{"formula": "beta-iron monoboride", "case": "-2% (001) biaxial strain", "xc": "GGA-PBE", "maximum distance from B to its first-shell neighbors [Å]": 1.776, "(001) out-of-plane strain [%]": 1.724}